Calculated properties

Q: What does r²SCAN give for Ag4BiSb in F-43m?
A: The unscreened intraband plasma energy is 5.72 eV, the energy of the lowest-lying plasmon is 11.75 eV, the LSPR quality factor −ε′/ε″ (λ = 633 nm) is 0.57, the fraction of incident sunlight absorbed by an opaque specimen is 32 %, the visible light transmission (VLT) through a 10 nm film is 20 % and the interband ε2 averaged over 800–2500 nm is 40.

Q: What does r²SCAN give for IrNbTa14 in Cmmm, orthorhombic?
A: The unscreened intraband plasma energy is 5.50 eV, the lowest principal unscreened plasma frequency is 4.35 eV, the energy of the lowest-lying plasmon is 22.35 eV, the LSPR quality factor −ε′/ε″ (λ = 633 nm) is 0.20, the fraction of incident sunlight absorbed by an opaque specimen is 34 % and the visible light transmission (VLT) through a 10 nm film is 25 %.

Q: What does r²SCAN give for InMgBaGe2 in I-4m2, tetragonal?
A: The unscreened intraband plasma energy is 4.05 eV, the lowest principal unscreened plasma frequency is 2.82 eV, the energy of the lowest-lying plasmon is 11.55 eV, the fraction of incident sunlight absorbed by an opaque specimen is 49 %, the visible light transmission (VLT) through a 10 nm film is 21 % and the spectral width of the indefinite-permittivity range is 0.00 eV.

Task: estimate the r²SCAN result for AlIrSi in Amm2, orthorhombic.
Answer: unscreened intraband plasma energy 4.70 eV, lowest principal unscreened plasma frequency 3.59 eV, energy of the lowest-lying plasmon 20.89 eV, fraction of incident sunlight absorbed by an opaque specimen 51 %, visible light transmission (VLT) through a 10 nm film 30 % and spectral width of the indefinite-permittivity range 0.00 eV

Task: estimate the r²SCAN result for Sn2AuNiBa in P4/nmm, tetragonal.
Answer: unscreened intraband plasma energy 4.72 eV, lowest principal unscreened plasma frequency 4.30 eV, energy of the lowest-lying plasmon 11.14 eV, LSPR quality factor −ε′/ε″ (λ = 633 nm) 0.52, fraction of incident sunlight absorbed by an opaque specimen 40 % and visible light transmission (VLT) through a 10 nm film 39 %

Task: estimate the r²SCAN result for AlAg5Mg4 in P4/mmm, tetragonal.
Answer: unscreened intraband plasma energy 7.60 eV, lowest principal unscreened plasma frequency 7.25 eV, energy of the lowest-lying plasmon 8.60 eV, LSPR quality factor −ε′/ε″ (λ = 633 nm) 0.44, fraction of incident sunlight absorbed by an opaque specimen 22 % and visible light transmission (VLT) through a 10 nm film 16 %

Task: estimate the r²SCAN result for IrMg2P in Amm2, orthorhombic.
Answer: unscreened intraband plasma energy 4.82 eV, lowest principal unscreened plasma frequency 4.00 eV, energy of the lowest-lying plasmon 18.28 eV, LSPR quality factor −ε′/ε″ (λ = 633 nm) 0.18, fraction of incident sunlight absorbed by an opaque specimen 45 % and visible light transmission (VLT) through a 10 nm film 30 %

Task: estimate the r²SCAN result for Pd6La2Ge3 in P-62m, hexagonal.
Answer: unscreened intraband plasma energy 3.14 eV, energy of the lowest-lying plasmon 12.13 eV, fraction of incident sunlight absorbed by an opaque specimen 44 %, visible light transmission (VLT) through a 10 nm film 23 %, spectral width of the indefinite-permittivity range 0.00 eV and interband ε2 averaged over 800–2500 nm 33

Task: estimate the r²SCAN result for Al10Ru2Y in Cmcm, orthorhombic.
Answer: unscreened intraband plasma energy 2.21 eV, lowest principal unscreened plasma frequency 2.04 eV, energy of the lowest-lying plasmon 17.14 eV, fraction of incident sunlight absorbed by an opaque specimen 43 %, visible light transmission (VLT) through a 10 nm film 14 % and spectral width of the indefinite-permittivity range 0.00 eV

Task: estimate the r²SCAN result for Rh6LaGe4 in P-6m2, hexagonal.
Answer: unscreened intraband plasma energy 3.14 eV, lowest principal unscreened plasma frequency 2.91 eV, energy of the lowest-lying plasmon 16.63 eV, fraction of incident sunlight absorbed by an opaque specimen 45 %, visible light transmission (VLT) through a 10 nm film 22 % and spectral width of the indefinite-permittivity range 0.00 eV

Q: What does r²SCAN give for Pt2LaGe in Pnma, orthorhombic?
A: The unscreened intraband plasma energy is 2.20 eV, the lowest principal unscreened plasma frequency is 1.88 eV, the energy of the lowest-lying plasmon is 12.97 eV, the fraction of incident sunlight absorbed by an opaque specimen is 47 %, the visible light transmission (VLT) through a 10 nm film is 20 % and the spectral width of the indefinite-permittivity range is 0.00 eV.

Q: What does r²SCAN give for CaBa4B3N6 in Im-3m, cubic?
A: The unscreened intraband plasma energy is 1.64 eV, the energy of the lowest-lying plasmon is 1.22 eV, the width of the transparent region above the plasmon frequency is 0.54 eV, the fraction of incident sunlight absorbed by an opaque specimen is 78 %, the visible light transmission (VLT) through a 10 nm film is 90 % and the interband ε2 averaged over 800–2500 nm is 4.8.

Task: estimate the r²SCAN result for Cu6PdNi2 in P-6m2, hexagonal.
Answer: unscreened intraband plasma energy 6.35 eV, lowest principal unscreened plasma frequency 4.86 eV, LSPR quality factor −ε′/ε″ (λ = 633 nm) 0.80, fraction of incident sunlight absorbed by an opaque specimen 29 %, visible light transmission (VLT) through a 10 nm film 29 % and spectral width of the indefinite-permittivity range 0.00 eV

Q: What does r²SCAN give for NiAuZn in P21/m?
A: The unscreened intraband plasma energy is 5.62 eV, the lowest principal unscreened plasma frequency is 5.17 eV, the LSPR quality factor −ε′/ε″ (λ = 633 nm) is 0.12, the fraction of incident sunlight absorbed by an opaque specimen is 35 %, the visible light transmission (VLT) through a 10 nm film is 22 % and the spectral width of the indefinite-permittivity range is 0.00 eV.

Task: estimate the r²SCAN result for SnCo2La2GeC in Cm, monoclinic.
Answer: unscreened intraband plasma energy 3.09 eV, lowest principal unscreened plasma frequency 2.67 eV, energy of the lowest-lying plasmon 13.94 eV, fraction of incident sunlight absorbed by an opaque specimen 50 %, visible light transmission (VLT) through a 10 nm film 30 % and spectral width of the indefinite-permittivity range 0.00 eV

Q: What does r²SCAN+rVV10 give for Nb2Te in P4/nmm, tetragonal?
A: The unscreened intraband plasma energy is 2.51 eV, the lowest principal unscreened plasma frequency is 1.80 eV, the energy of the lowest-lying plasmon is 20.38 eV, the fraction of incident sunlight absorbed by an opaque specimen is 45 %, the visible light transmission (VLT) through a 10 nm film is 25 % and the spectral width of the indefinite-permittivity range is 0.00 eV.

Task: estimate the r²SCAN result for Ga2PtIrCo2Mn2 in P-4m2, tetragonal.
Answer: unscreened intraband plasma energy 4.31 eV, lowest principal unscreened plasma frequency 4.14 eV, energy of the lowest-lying plasmon 15.23 eV, fraction of incident sunlight absorbed by an opaque specimen 50 %, visible light transmission (VLT) through a 10 nm film 24 % and spectral width of the indefinite-permittivity range 0.00 eV

Q: What does r²SCAN give for Ga5Cu6Y3 in Immm, orthorhombic?
A: The unscreened intraband plasma energy is 4.17 eV, the lowest principal unscreened plasma frequency is 3.67 eV, the energy of the lowest-lying plasmon is 14.12 eV, the LSPR quality factor −ε′/ε″ (λ = 633 nm) is 0.32, the fraction of incident sunlight absorbed by an opaque specimen is 39 % and the visible light transmission (VLT) through a 10 nm film is 30 %.

Q: What does r²SCAN give for Ru4Zr5Sc in P4/mmm, tetragonal?
A: The unscreened intraband plasma energy is 2.93 eV, the lowest principal unscreened plasma frequency is 2.39 eV, the energy of the lowest-lying plasmon is 12.39 eV, the fraction of incident sunlight absorbed by an opaque specimen is 44 %, the visible light transmission (VLT) through a 10 nm film is 20 % and the spectral width of the indefinite-permittivity range is 0.00 eV.

Q: What does r²SCAN give for Ta4W3Al in Pmmm?
A: The unscreened intraband plasma energy is 4.01 eV, the lowest principal unscreened plasma frequency is 3.32 eV, the energy of the lowest-lying plasmon is 22.65 eV, the LSPR quality factor −ε′/ε″ (λ = 633 nm) is 0.04, the fraction of incident sunlight absorbed by an opaque specimen is 40 % and the visible light transmission (VLT) through a 10 nm film is 16 %.

Task: estimate the r²SCAN result for CoFe4 in R-3m, rhombohedral.
Answer: unscreened intraband plasma energy 6.10 eV, lowest principal unscreened plasma frequency 5.89 eV, energy of the lowest-lying plasmon 7.00 eV, LSPR quality factor −ε′/ε″ (λ = 633 nm) 0.12, fraction of incident sunlight absorbed by an opaque specimen 38 % and visible light transmission (VLT) through a 10 nm film 24 %

Q: What does r²SCAN give for Pd10LaCa in Pmmm, orthorhombic?
A: The unscreened intraband plasma energy is 4.23 eV, the lowest principal unscreened plasma frequency is 3.56 eV, the energy of the lowest-lying plasmon is 7.78 eV, the LSPR quality factor −ε′/ε″ (λ = 633 nm) is 0.34, the fraction of incident sunlight absorbed by an opaque specimen is 37 % and the visible light transmission (VLT) through a 10 nm film is 24 %.

Q: What does r²SCAN give for Sc4CNS2 in P2/m, monoclinic?
A: The unscreened intraband plasma energy is 3.95 eV, the lowest principal unscreened plasma frequency is 3.46 eV, the energy of the lowest-lying plasmon is 1.33 eV, the width of the transparent region above the plasmon frequency is 0.35 eV, the fraction of incident sunlight absorbed by an opaque specimen is 63 % and the visible light transmission (VLT) through a 10 nm film is 55 %.

Task: estimate the r²SCAN result for BiGaAu6 in P4/mmm, tetragonal.
Answer: unscreened intraband plasma energy 5.17 eV, lowest principal unscreened plasma frequency 5.04 eV, energy of the lowest-lying plasmon 10.02 eV, LSPR quality factor −ε′/ε″ (λ = 633 nm) 0.85, fraction of incident sunlight absorbed by an opaque specimen 29 % and visible light transmission (VLT) through a 10 nm film 24 %